Computed values

With GGA-PBEsol, we obtain for the band of the O-H stretch of hydrogen-bonded OH bonded to Si (the higher in wavenumber of 2 such; one mode per cell) at the reacting site after the step Hf-O-H* + ZnEt2 → Hf-O-ZnEt* + C2H6 (earlier: HfCl4 binds at O-H and loses Cl as HCl, then H2O replaces the grafted group's Cl with OH, releasing HCl (three times)) on α-cristobalite SiO2(101) with 4.9 single silanols per nm² (1.6 nm² cell) (remark: another conformer than in r2SCAN+rVV10; the product may have lower forms) an average length of the stretching bonds of 1.004 angstrom.